DFT results

Q: What does r2SCAN+U give for SrVF5 (space group P21/c, #14)?
A: The density is 4.14 g/cm3 and the energy relative to competing phases is -5 meV per atom.

Task: estimate the r2SCAN, with independent particles result for CaOs4B4 (space group P42/n, #86).
Answer: k_film(193 nm) 2.02, real part of the film's complex refractive index at 193 nm 1.89 and absorber thickness for OD = 3 at λ = 193 nm 53 nm

Q: What does DFT-r2SCAN give for CdSnP2 (space group Pna21, #33)?
A: The computed minimum direct energy gap is 0.90 eV.
Experimentally, CdSnP2 (chalcopyrite, I-42d) has a band gap of 1.17 eV.

Task: estimate the r2SCAN+rVV10 result for LiSb4Se4S4 (space group F-43m, #216).
Answer: modulus of elasticity in shear 12 GPa and Young modulus 33 GPa

Q: What does DFT-r2SCAN give for Mo3Si4As4Se2S6 (space group Cm)?
A: The bulk elastic modulus is 29 GPa.

Task: estimate the r2SCAN, with independent particles result for Re3CO (space group P-3m1).
Answer: k_film(365 nm) 2.13 and real part of the film's complex refractive index at 365 nm 4.10

Q: What does DFT-r2SCAN give for NaTaTe2 (space group P63/mmc, #194)?
A: The bulk elastic modulus is 52 GPa.

Task: estimate the r2SCAN with the gap of HSE06, with independent particles result for Be2Ga4Sn2SiO14 (space group P1).
Answer: largest principal refractive index in the long-wavelength limit 1.87 and single-oscillator energy E_0 11.5 eV

Task: estimate the r2SCAN+U result for Cs3Cu5O4 (space group C2/m, #12) (temperature: 300).
Answer: c-axis lattice thermal conductivity at 300 K from the Boltzmann transport equation with r2SCAN+U 0.49 W m-1 K-1

Q: What does DFT-r2SCAN give for GdIr3O6 (space group C2/m, #12)?
A: The density is 10.68 g/cm3, the energy relative to competing phases is 235 meV per atom and the atomisation energy per atom is 5.60 eV atom⁻¹.

Task: estimate the r2SCAN+rVV10 result for Hg2GeTe4 (space group P212121, #19).
Answer: cell volume per atom 32.9 Å³/atom

Task: estimate the DFT-r2SCAN result for the (10-1) surface of Pt3Si2 (space group P21/m).
Answer: vacuum work function 5.03 eV

Task: estimate the DFT-r2SCAN result for ordered VFe2Ge0.5Si0.5 (space group P4/mmm, #123).
Answer: heat of formation -0.25 eV atom⁻¹

Q: What does DFT-r2SCAN give for MgIr8Al7 (space group R-3m, #166)?
A: The net magnetization is 0.00 Bohr magnetons per atom.

Q: What does r2SCANh, of the electrons alone, at long wavelengths give for Ga2Se5 (space group P21212)?
A: The optical anisotropy Δn is 0.215 and the refractive index n is 2.633.

Task: estimate the DFT-HSE06 result for Ca4Dy2NiAl2O11 (space group Immm, #71) (remark: 4f levels left out).
Answer: computed minimum direct energy gap 4.46 eV